crystal	functional	remark	result
Σ31 (651)[-111] symmetric tilt grain boundary in rock-salt TiN	DFT-r2SCAN	-	shortest N-N distance 2.58 Å; shortest N-Ti distance 1.91 Å; shortest Ti-Ti distance 2.63 Å
twin boundary on (41$\bar{5}$2) in WC-type TaN	DFT-r2SCAN	a lower structure may exist	shortest N-N distance 2.61 Å; shortest N-Ta distance 1.96 Å; shortest Ta-Ta distance 2.82 Å